First-principles data

compound, case, method, remark, result
atomic Nb adlayer on Si-terminated NbSi₂(101̄2), 1.53 nm² surface supercell, r2SCAN+rVV10//rev-vdW-DF2, not checked against measurements; the surface itself rearranges; lies above a mixture of thinner and denser layers in rev-vdW-DF2, "E_f per adsorbate at 2.6 nm⁻² (average, referenced to bulk Nb) 0.15 eV"
"Ir-adsorbed IrSi(011) (Si termination, axis order b < a < c)", 1.57 nm² surface supercell, rev-vdW-DF2, not checked against measurements; the surface itself rearranges; lies above a mixture of thinner and denser layers in rev-vdW-DF2, "E_f per adsorbate at 2.5 nm⁻² (average, referenced to bulk Ir) 1.08 eV; E_f per adsorbate at 5.1 nm⁻² (average, referenced to bulk Ir) 0.97 eV; E_f per adsorbate at 7.6 nm⁻² (average, referenced to bulk Ir) 0.87 eV"
adlayer of EtCp on Co/Si-terminated CoSi(100), 1.56 nm² surface supercell, r2SCAN+rVV10//rev-vdW-DF2, not checked against measurements; at best metastable in rev-vdW-DF2; the slab's lower magnetic state isn't used, "mean reaction energy per adsorbate for forming the adlayer from CH₄(g) and H₂(g), at 5.1 nm⁻² 7.91 eV"
"NH/RuSi(110), CsCl-type, Ru/Si-terminated surface", 0.97 nm² surface supercell, rev-vdW-DF2, not checked against measurements; lies above a mixture of thinner and denser layers in rev-vdW-DF2, "mean reaction energy per adsorbate for forming the adlayer from NH₃(g) and H₂(g), at 6.2 nm⁻² -0.03 eV; mean reaction energy per adsorbate for forming the adlayer from NH₃(g) and H₂(g), at 8.2 nm⁻² 0.00 eV"
layer of atomic hydrogen adsorbed on silicon-terminated C49-TiSi₂(021) (cell axes ordered a < c < b), 1.36 nm² surface supercell, r2SCAN+rVV10//rev-vdW-DF2, not checked against measurements, "mean formation energy per adsorbate at 0.7 per nm², against H₂(g) -0.52 eV; mean formation energy per adsorbate at 2.2 per nm², against H₂(g) -0.49 eV; mean formation energy per adsorbate at 3.7 per nm², against H₂(g) -0.46 eV; mean formation energy per adsorbate at 11.1 per nm², against H₂(g) -0.28 eV; mean formation energy per adsorbate at 13.3 per nm², against H₂(g) -0.27 eV; mean formation energy per adsorbate at 14.7 per nm², against H₂(g) -0.26 eV"
layer of adsorbed Cl atoms on Si-terminated ZrSi₂(021) (c < a < b setting), 0.92 nm² surface supercell, rev-vdW-DF2, "not checked against measurements; the surface itself rearranges; at best metastable in rev-vdW-DF2; may be far too high, as forms that rebuild the surface were set aside", "mean formation energy per adsorbate at 12.0 per nm², against Cl₂(g) -1.79 eV"
an adlayer of CHC on Ru(10-11), 0.93 nm² cell, r2SCAN+rVV10//rev-vdW-DF2, -, "mean reaction energy per adsorbate for forming the adlayer from CH₄(g) and H₂(g), at 1.1 nm⁻² 1.64 eV; mean reaction energy per adsorbate for forming the adlayer from CH₄(g) and H₂(g), at 2.2 nm⁻² 1.65 eV; mean reaction energy per adsorbate for forming the adlayer from CH₄(g) and H₂(g), at 3.2 nm⁻² 1.65 eV; mean reaction energy per adsorbate for forming the adlayer from CH₄(g) and H₂(g), at 4.3 nm⁻² 1.79 eV; mean reaction energy per adsorbate for forming the adlayer from CH₄(g) and H₂(g), at 5.4 nm⁻² 1.91 eV; mean reaction energy per adsorbate for forming the adlayer from CH₄(g) and H₂(g), at 6.5 nm⁻² 2.06 eV"
N/NiAl(110) adlayer system with atomic N on the mixed Al/Ni termination, 0.94 nm² surface supercell, optB88-vdW//rev-vdW-DF2, "not checked against measurements; the surface itself rearranges; at best metastable in rev-vdW-DF2; may be far too high, as forms that rebuild the surface were set aside", "mean formation energy per adsorbate at 14.9 per nm², against N₂(g) -0.04 eV"
an adlayer of CHC on Si-terminated tetragonal WSi2(112), 1.24 nm² cell, rev-vdW-DF2, "not checked against measurements; the surface itself rearranges; a forced packing, past saturation", "mean reaction energy per adsorbate for forming the adlayer from CH₄(g) and H₂(g), at 13.7 nm⁻² 3.87 eV; mean reaction energy per adsorbate for forming the adlayer from CH₄(g) and H₂(g), at 14.5 nm⁻² 4.14 eV"
an adlayer of atomic Br on Si-terminated TaSi2(10-12), 1.53 nm² cell, optB88-vdW//rev-vdW-DF2, not checked against measurements; the surface itself rearranges, "mean formation energy per adsorbate at 7.9 per nm², against Br₂(g) -1.70 eV; mean formation energy per adsorbate at 9.2 per nm², against Br₂(g) -1.55 eV"
CHC overlayer on Mo(110), 1.12 nm² surface supercell, rev-vdW-DF2, -, "mean reaction energy per adsorbate for forming the adlayer from CH₄(g) and H₂(g), at 6.2 nm⁻² 1.37 eV; mean reaction energy per adsorbate for forming the adlayer from CH₄(g) and H₂(g), at 7.1 nm⁻² 1.48 eV"
adlayer of atomic N on N-terminated ε-TaN(10-11), 1.12 nm² surface supercell, rev-vdW-DF2, "not checked against measurements; the surface itself rearranges; at best metastable in rev-vdW-DF2; a forced packing, past saturation; may be far too high, as forms that rebuild the surface were set aside", "mean formation energy per adsorbate at 12.5 per nm², against N₂(g) 0.96 eV"
"NH₂(ads) layer on NiSi(010) (Ni/Si-term., b < a < c)", 1.16 nm² surface supercell, RPBE//rev-vdW-DF2, not checked against measurements; the surface itself rearranges, "mean reaction energy per adsorbate for forming the adlayer from NH₃(g) and H₂(g), at 12.1 nm⁻² 0.13 eV"
adlayer of Cp on Si-terminated tetragonal MoSi2(112), 1.24 nm² surface supercell, RPBE//rev-vdW-DF2, "not checked against measurements; the surface itself rearranges; a forced packing, past saturation", "mean reaction energy per adsorbate for forming the adlayer from CH₄(g) and H₂(g), at 5.6 nm⁻² 7.70 eV"
N(CH₃)₂ on CoAl(110) with mixed Al/Co termination, 0.91 nm² surface supercell, optB88-vdW//rev-vdW-DF2, not checked against measurements; the program warned about an electronic state, "E_f/adsorbate (mean) at 5.5 per nm², gas references CH₄, NH₃ and H₂ 1.66 eV"
an adlayer of CH on Si-terminated PtSi(011) (axes b < a < c), 1.58 nm² cell, rev-vdW-DF2, not checked against measurements, "mean reaction energy per adsorbate for forming the adlayer from CH₄(g) and H₂(g), at 0.6 nm⁻² 2.04 eV"